Simulation summary

Ca2P2O7 in C2/m | HSE06+BSE | lowest direct exciton binding energy 1.065 eV | spectral position of the lowest-energy bright exciton 6.324 eV | refractive index at 589 nm including excitonic effects 1.680 [measured: Ca2P2O7 (phase not stated): refractive index = 1.585 (at 589 nm)]
Ni2Ge in P-62m | optB88-vdW | mean density of states in a window of roughly ±0.2 eV centred on E$_F$ 0.335 states/eV per atom
monoclinic Co3 Ni1 Rh2 in C2/m, [001] axis strained uniaxially by +1% | HSE12s | net spin moment 1.66 Bohr magnetons per atom
tetragonal In1 N4 Sc1 Y2 in I4/mmm, at p = 6 GPa | DD-RSH-CAM | computed minimum direct energy gap 1.713 eV
BaSr in Fd-3m | HSE06 hybrid DFT | computed band gap E$_g$ 0.00 eV
rhombohedral Cu3 S3 Se1 V1 in R3m | r2SCAN meta-GGA | effective mass of electrons 1.75 m_e
tetragonal Ba2 Ge2 Rh1 Ru1 in P$\bar{4}$m2 | PET-OMat-S (machine-learned potential) | C44 26.58 GPa | Hill-averaged Poisson ratio 0.210 | longitudinal sound velocity v$_l$ (polycrystalline) 3.590 km s⁻¹ | polycrystalline transverse sound velocity 2.174 km s⁻¹ | Debye characteristic temperature from elastic data 235.6 K
monoclinic Br4 F4 Pb3 Sn1 in Cm, [010] axis strained uniaxially by -1.6% | optB88-vdW (remark: doubtful: the cells may differ in a second way, such as a distortion that only some of them made, so their differences needn't come from the stated change) | strain-induced change in total energy 1.858 meV/atom | uniaxial tensile stress (negative in compression) -0.854 GPa
orthorhombic Cd1 Mg1 Zn2 Zr2 in Imma | SevenNet-l3i5 (machine-learned potential) (remark: doubtful: it relaxed to a cell whose proportions differ from the given one's by over 8%) | K$_0$ 64 GPa
rhombohedral Cl6 K1 Re1 in R$\bar{3}$ | PET-OMat-S (machine-learned potential) (remark: doubtful: it relaxed to a cell whose proportions differ from the given one's by over 8%) | C44 4.21 GPa | Hill-averaged Poisson ratio 0.348 | longitudinal sound velocity v$_l$ (polycrystalline) 1.758 km s⁻¹ | polycrystalline transverse sound velocity 0.848 km s⁻¹ | Debye characteristic temperature from elastic data 91.46 K
hexagonal Al1 Mg2 in P6$_3$/mmc | RPA@r2SCAN | enthalpy of formation 0.03 eV atom⁻¹
hexagonal At2 H1 La1 in P6$_3$/mmc | HSE06+D3 | mass density 7.293 g/cm3 | average nearest-neighbor distance 2.897 Å | a-axis length 4.253 Å | length of lattice vector c 16.27 Å | average distance from the La site to its 3 nearest neighbors 2.456 Å